## amorphous indium gallium oxide with an atomic In:Ga ratio of 2:1, In atom (bonded to 6 O at 2.11 to 2.26 Å), pristine, quenched model 3
r²SCAN with semicore states results
remark: such values missed their lab check, which had only other elements; a learned potential made the glass
quadrupole coupling C_Q of ¹¹⁵In: 154 MHz

## amorphous In-Ga-Zn oxide (In:Ga:Zn = 3:2:1), In atom (bonded to 5 O; 2.98 Å from the defect) at interstitial H (charge -1; as H on metal; nearest metals In at 1.8 Å, Ga at 2.5 Å, Zn at 2.7 Å, In at 3.0 Å and Ga at 3.1 Å)
DFT (r2SCAN) results
remark: such values missed their lab check, which had only other elements; a learned potential made the glass; usually not the lowest form at this charge
quadrupole coupling C_Q of ¹¹⁵In: 124 MHz
field-gradient asymmetry η: 0.83

## amorphous indium gallium oxide with an atomic In:Ga ratio of 1:2, In atom (bonded to 6 O at 2.07 to 2.54 Å), pristine, quenched model 6
r²SCAN with semicore states results
remark: such values missed their lab check, which had only other elements; a learned potential made the glass
quadrupole coupling C_Q of ¹¹⁵In: 310 MHz

## amorphous indium zinc oxide with an atomic In:Zn ratio of 1:2, In atom (bonded to 5 O; 3.35 Å from the defect) at an O vacancy holding one H (charge -1; as H on metal; the missing O was bonded to 5 Zn; nearest metals Zn at 1.8 Å, Zn at 1.9 Å, Zn at 2.1 Å, Zn at 2.2 Å and Zn at 2.3 Å)
LAK on r²SCAN geometries results
remark: such values missed their lab check, which had only other elements; a learned potential made the glass; it may ionize in a larger cell; metals trap two of the electrons, and in HSE06 such forms are almost never as stable as charge +1
quadrupole coupling C_Q of ¹¹⁵In: -158 MHz

## a-InGaZnO$_4$ (cooling rate 3 K/ps), In atom (with a share of the trapped electrons; neighbours O at 2.22, 2.22, 2.25, 2.50 and 2.58 Å; nearest metal In at 2.86 Å; 1.9 Å from the defect) at an O vacancy (charge 0; the missing O was bonded to 2 In and 2 Zn; nearest metals In at 1.9 Å, In at 1.9 Å, Zn at 2.2 Å, Zn at 2.3 Å and Ga at 3.4 Å)
HSE06 on r²SCAN geometries results
remark: such values missed their lab check, which had only other elements; a learned potential made the glass; the sign means little, as η is near 1
quadrupole coupling C_Q of ¹¹⁵In: -305 MHz
field-gradient asymmetry η: 0.98

## amorphous indium zinc oxide with an atomic In:Zn ratio of 5:1, In atom (bonded to 6 O; to 5 O without the defect; 2.73 Å from the defect) at an O vacancy (charge +2; the missing O was bonded to 3 In and 1 Zn; nearest metals In at 2.2 Å, In at 2.3 Å, Zn at 2.7 Å, In at 2.7 Å and In at 3.4 Å)
DFT (r2SCAN) results
remark: such values missed their lab check, which had only other elements; a learned potential made the glass
quadrupole coupling C_Q of ¹¹⁵In: 275 MHz
field-gradient asymmetry η: 0.87

## amorphous mixed oxide of indium, gallium and zinc in the atomic proportions 3:1:1, In atom (bonded to 5 O; to 6 O without the defect; 2.01 Å from the defect) at an O vacancy (charge 0; the missing O was bonded to 3 In; nearest metals In at 1.7 Å, In at 1.9 Å, In at 2.0 Å, In at 3.6 Å and Zn at 3.7 Å)
HSE06 on r²SCAN geometries results
remark: such values missed their lab check, which had only other elements; a learned potential made the glass
quadrupole coupling C_Q of ¹¹⁵In: 194 MHz

## glassy In$_2$O$_3$, In atom (bonded to 6 O at 2.09 to 2.25 Å), pristine, quenched model 7
r²SCAN with semicore states results
remark: such values missed their lab check, which had only other elements; a learned potential made the glass
quadrupole coupling C_Q of ¹¹⁵In: -117 MHz

## amorphous mixed oxide of indium, gallium and zinc in the atomic proportions 2:3:1, In atom (with a share of the trapped electrons; neighbours O at 2.09, 2.16, 2.27 and 2.50 Å; nearest metal In at 2.92 Å; 1.61 Å from the defect) at an O vacancy holding one H (charge -1; as H on metal; the missing O was bonded to 2 In and 2 Ga; nearest metals In at 1.6 Å, In at 2.1 Å, Ga at 2.2 Å, Ga at 2.3 Å and Zn at 3.4 Å)
DFT (r2SCAN) results
remark: such values missed their lab check, which had only other elements; a learned potential made the glass; metals trap two of the electrons, and in HSE06 such forms are almost never as stable as charge +1
quadrupole coupling C_Q of ¹¹⁵In: -240 MHz
field-gradient asymmetry η: 0.56

## amorphous indium gallium oxide with an atomic In:Ga ratio of 1:1, In atom (bonded to 6 O; to 5 O without the defect; 3.87 Å from the defect) at interstitial H (charge -1; as H on metal; nearest metals Ga at 1.8 Å, In at 1.9 Å, In at 3.0 Å, In at 3.6 Å and In at 3.7 Å)
HSE06 on r²SCAN geometries results
remark: such values missed their lab check, which had only other elements; a learned potential made the glass; usually not the lowest form at this charge; includes a lasting rearrangement of the glass
quadrupole coupling C_Q of ¹¹⁵In: 162 MHz

## amorphous indium zinc oxide with an atomic In:Zn ratio of 1:1, In atom (bonded to 6 O; 3.82 Å from the defect) at an O vacancy holding two H (charge +2; as one H on metal and a hydroxyl; the missing O was bonded to 2 In and 2 Zn; nearest metals Zn at 1.9 Å, In at 2.1 Å, Zn at 2.6 Å, In at 3.0 Å and In at 3.6 Å)
HSE06 on r²SCAN geometries results
remark: such values missed their lab check, which had only other elements; a learned potential made the glass; the sign means little, as η is near 1
quadrupole coupling C_Q of ¹¹⁵In: 153 MHz

## amorphous In-Zn oxide (In:Zn = 2:1), In atom (bonded to 6 O at 2.14 to 2.25 Å), defect-free, quenched sample 7
LAK on r²SCAN geometries results
remark: such values missed their lab check, which had only other elements; a learned potential made the glass
quadrupole coupling C_Q of ¹¹⁵In: 142 MHz

## amorphous In-Ga-Zn oxide (In:Ga:Zn = 1:3:6), In atom (bonded to 6 O; 3.83 Å from the defect) at an O vacancy (charge +2; the missing O was bonded to 1 Ga and 2 Zn; nearest metals Zn at 2.3 Å, Zn at 2.4 Å, Ga at 2.5 Å, Zn at 2.9 Å and Ga at 3.0 Å)
DFT (r2SCAN) results
remark: such values missed their lab check, which had only other elements; a learned potential made the glass
quadrupole coupling C_Q of ¹¹⁵In: -235 MHz
field-gradient asymmetry η: 0.88

## amorphous In-Ga-Zn oxide (In:Ga:Zn = 10:1:1), In atom (bonded to 6 O at 2.14 to 2.25 Å), defect-free, quenched sample 5
r²SCAN with semicore states results
remark: such values missed their lab check, which had only other elements; a learned potential made the glass
quadrupole coupling C_Q of ¹¹⁵In: 82 MHz

## amorphous mixed oxide of indium, gallium and zinc in the atomic proportions 4:1:1, In atom (bonded to 4 O and 1 H; to 5 O without the defect; 2.17 Å from the defect) at an O vacancy holding one H (charge +1; as H on metal; the missing O was bonded to 3 In; nearest metals In at 2.1 Å, In at 2.2 Å, In at 2.2 Å, In at 3.0 Å and In at 3.5 Å)
HSE06 on r²SCAN geometries results
remark: such values missed their lab check, which had only other elements; a learned potential made the glass
quadrupole coupling C_Q of ¹¹⁵In: -248 MHz

## amorphous indium gallium oxide with an atomic In:Ga ratio of 3:1, In atom (bonded to 5 O and 1 H; to 5 O without the defect; 2.18 Å from the defect) at an O vacancy with one H 2.3 Å away (charge -1; as H on metal; the missing O was bonded to 3 In; the metals nearest to the vacant site are In at 1.3 Å, In at 2.0 Å, In at 2.5 Å, In at 3.7 Å and In at 3.8 Å)
DFT (r2SCAN) results
remark: such values missed their lab check, which had only other elements; a learned potential made the glass; the structure isn't a minimum in HSE06; it may ionize in a larger cell; metals trap two of the electrons, and in HSE06 such forms are almost never as stable as charge +1
quadrupole coupling C_Q of ¹¹⁵In: 164 MHz
field-gradient asymmetry η: 0.28

## amorphous mixed oxide of indium, gallium and zinc in the atomic proportions 1:4:1, In atom (bonded to 6 O at 2.12 to 2.42 Å), pristine, quenched model 3
LAK on r²SCAN geometries results
remark: such values missed their lab check, which had only other elements; a learned potential made the glass
quadrupole coupling C_Q of ¹¹⁵In: -103 MHz

## amorphous mixed oxide of indium, gallium and zinc in the atomic proportions 2:1:1, In atom (bonded to 6 O; to 5 O without the defect; 3.33 Å from the defect) at an O vacancy with one H 3.1 Å away (charge -1; as H on metal; the missing O was bonded to 1 Ga and 2 Zn; the metals nearest to the vacant site are Zn at 1.6 Å, Ga at 1.6 Å, Zn at 2.2 Å, Zn at 2.6 Å and In at 3.3 Å)
LAK on r²SCAN geometries results
remark: such values missed their lab check, which had only other elements; a learned potential made the glass; the structure isn't a minimum in HSE06; it may ionize in a larger cell; metals trap two of the electrons, and in HSE06 such forms are almost never as stable as charge +1; the sign means little, as η is near 1
quadrupole coupling C_Q of ¹¹⁵In: -169 MHz

## amorphous mixed oxide of indium, gallium and zinc in the atomic proportions 3:1:2, In atom (bonded to 6 O; 3.81 Å from the defect) at interstitial H (charge +1; as a hydroxyl; nearest metals In at 2.5 Å, Ga at 2.5 Å, In at 2.6 Å, In at 2.7 Å and Zn at 2.8 Å)
LAK on r²SCAN geometries results
remark: such values missed their lab check, which had only other elements; a learned potential made the glass
quadrupole coupling C_Q of ¹¹⁵In: 274 MHz

## amorphous mixed oxide of indium, gallium and zinc in the atomic proportions 5:1:6, In atom (with a share of the trapped electrons; neighbours O at 2.12, 2.15, 2.16, 2.22 and 2.52 Å; nearest metal Zn at 2.94 Å; 4.73 Å from the defect) at interstitial H (charge -1; as a hydroxyl; nearest metals In at 2.6 Å, In at 2.6 Å, In at 2.6 Å, Ga at 2.7 Å and Zn at 2.9 Å)
LAK on r²SCAN geometries results
remark: such values missed their lab check, which had only other elements; a learned potential made the glass; it may ionize in a larger cell; metals trap two of the electrons, and in HSE06 such forms are almost never as stable as charge +1; includes a lasting rearrangement of the glass
quadrupole coupling C_Q of ¹¹⁵In: 231 MHz
field-gradient asymmetry η: 0.72

## amorphous mixed oxide of indium, gallium and zinc in the atomic proportions 1:2:1, In atom (bonded to 4 O; to 6 O without the defect; 3.44 Å from the defect) at an O vacancy (charge +2; the missing O was bonded to 1 In and 2 Ga; nearest metals Ga at 2.1 Å, Ga at 2.3 Å, In at 3.2 Å, In at 3.4 Å and Ga at 3.5 Å)
DFT (r2SCAN) results
remark: such values missed their lab check, which had only other elements; a learned potential made the glass; the structure isn't a minimum in HSE06; includes a lasting rearrangement of the glass
quadrupole coupling C_Q of ¹¹⁵In: -235 MHz
field-gradient asymmetry η: 0.11

## amorphous In-Ga-Zn oxide (In:Ga:Zn = 2:1:3), In atom (bonded to 6 O; 3.99 Å from the defect) at an O vacancy (charge 0; the missing O was bonded to 1 Ga and 3 Zn; nearest metals Ga at 1.6 Å, Zn at 1.7 Å, Zn at 1.9 Å, Zn at 2.4 Å and Zn at 3.4 Å)
DFT (r2SCAN) results
remark: such values missed their lab check, which had only other elements; a learned potential made the glass
quadrupole coupling C_Q of ¹¹⁵In: 207 MHz
field-gradient asymmetry η: 0.14

## amorphous mixed oxide of indium, gallium and zinc in the atomic proportions 4:2:3, In atom (bonded to 5 O; 3.99 Å from the defect) (the higher in coupling of 2 such) at an O vacancy with one H 2.2 Å away (charge -1; as H on metal; the missing O was bonded to 1 In, 1 Ga and 2 Zn; the metals nearest to the vacant site are Zn at 1.4 Å, Ga at 1.5 Å, Zn at 2.0 Å, In at 2.4 Å and Zn at 3.4 Å)
HSE06 on r²SCAN geometries results
remark: such values missed their lab check, which had only other elements; a learned potential made the glass; it may ionize in a larger cell; metals trap two of the electrons, and in HSE06 such forms are almost never as stable as charge +1
quadrupole coupling C_Q of ¹¹⁵In: 282 MHz